Simulation summary

Task: estimate the r2SCAN+rVV10+SOC result for an adatom of Cl on free-standing monolayer 2H-WSe2 (remark: such values missed their lab check).
Answer: transition level above valence band (+1/0) -0.51 eV, transition level below conduction band (+1/0) 1.92 eV, transition level relative to the vacuum level (+1/0) -5.59 eV, transition level above valence band (0/-1) 0.38 eV, transition level below conduction band (0/-1) 1.03 eV and transition level relative to the vacuum level (0/-1) -4.71 eV

Q: What does DFT-r2SCAN give for Sn-doped InAs (F-43m, 6.25% of In sites substituted, 1.1×10²¹ cm⁻³) (periodic array of neutral dopants, at the undoped r2SCAN+rVV10 lattice, no spin-orbit coupling) (remark: not checked against measurements)?
A: The number of free electrons per dopant is 1.

Q: What does LAK on r2SCAN geometries give for an In atom (with a share of the trapped electrons; neighbours O at 2.16, 2.19, 2.30, 2.56 and 2.57 Å; nearest metal Zn at 2.77 Å; 2.01 Å from the defect) at an O vacancy (charge 0; the missing O was bonded to 2 In and 2 Zn; nearest metals Zn at 1.7 Å, In at 2.0 Å, In at 2.1 Å, Zn at 2.4 Å and In at 3.2 Å) in amorphous 1:1:2 indium-gallium-zinc oxide (remark: such values missed their lab check, which had only other elements; a learned potential made the glass)?
A: The quadrupole coupling C_Q of ¹¹⁵In is -306 MHz and the field-gradient asymmetry η is 0.55.

Task: estimate the r2SCAN with HSE06 band edges result for a W substitutional on Y in rhombohedral yttrium oxide fluoride (R-3m) (remark: spin-orbit coupling matters here, and is left out; less sure for a partly filled d or f shell; a charge may not be stable; an unsure finite-size correction; the carriers may be the host's own; the host's gap may be too narrow).
Answer: transition level above valence band (-3/-4) 6.55 eV and transition level below conduction band (-3/-4) 0.09 eV

Q: What does ωB97M-V//ωB97X-D3(BJ) give for the gas-phase dissociation W(OMe)⁺ → W + OCH3⁺ (rearranged) (remark: not checked against measurements; includes a large, rough spin-orbit shift; a ground state's spin is unsure)?
A: The dissociation energy at 0 K is 4.11 eV.

Q: What does rev-vdW-DF2 give for the dissociation of CH2CHCCH* into CHCHCCH* and H* on Si-terminated hexagonal MoSi2(10-11) (remark: not checked against measurements)?
A: The reaction energy (each species adsorbed separately) is 0.11 eV.

Q: What does PBEsol + harmonic transition-state theory on rescaled r2SCAN geometries and vibrations give for N_i migration in cubic wolfram (W) (Im-3m) (under 1 bar of N2, as if the solution stayed dilute and no compound formed) (remark: the same calculation in r2SCAN missed its lab check on diffusivities)?
A: The log10 of the permeability in atoms/(m s) (100 °C) is -8.1, the log10 of the permeability in atoms/(m s) (400 °C) is 3.5 and the log10 of the permeability in atoms/(m s) (800 °C) is 8.9.

Task: estimate the rev-vdW-DF2 result for CH3CN adsorbed on Co(0001).
Answer: zero-point energy change on adsorption 0.02 eV, net Bader charge on the adsorbate -0.80 e, work function change on adsorption (one adsorbate per 0.85 nm²) -0.58 eV and highest harmonic wavenumber of the adsorbate 3031 cm-1

Q: What does DFT-HSE06 give for interstitial H near the interface of HfO2/SiO2 on Si(110) (0.1 Å into the amorphous SiO2 from interface 3, the second interface of SiO2 with HfO2, bonded to 1 O at charge +1, bonded to 2 Hf at charge -1) (remark: one site in one model; one charge is only metastable; this method missed its lab check; includes rebonding)?
A: The mass-weighted displacement ΔQ between the charge states (+1/0) is 11.8 amu^½ Å.

Q: What does DFT-r2SCAN give for an O atom (bonded to 1 Ga and 2 Zn; to 1 In, 1 Ga and 2 Zn without the defect; 2.67 Å from the defect) at an O vacancy holding one H (charge +1; as H on metal; the missing O was bonded to 1 In, 1 Ga and 1 Zn; nearest metals In at 1.8 Å, Zn at 2.5 Å, Ga at 2.6 Å, In at 3.2 Å and Zn at 3.4 Å) in amorphous In-Ga-Zn oxide (In:Ga:Zn = 1:1:4) (remark: not checked against measurements; a learned potential made the glass; without the cell's charged background, about 0.2 eV higher per unit of positive charge; with the core hole its sign may differ)?
A: The initial-state O 1s binding-energy shift (relative to its element's mean in the defect-free film) is -0.22 eV and the initial-state O 1s binding-energy shift (relative to the same atom without the defect) is -0.20 eV.

Q: What does ωB97M-V//ωB97X-D3(BJ) give for gaseous SeCl(NMe2) (name: chloro(dimethylamido)selenium) (remark: not checked against measurements)?
A: The vertical ionization energy is 8.78 eV, the adiabatic ionization energy is 8.15 eV and the adiabatic electron affinity (the anion is in loosely held pieces) is 1.64 eV.

Task: estimate the ωB97M-V//ωB97X-D3(BJ) result for the gas-phase dissociative ionization e⁻ + SiH2Et → SiHEt + H⁺ + 2 e⁻ (remark: not checked against measurements).
Answer: thermochemical threshold energy at 0 K 16.21 eV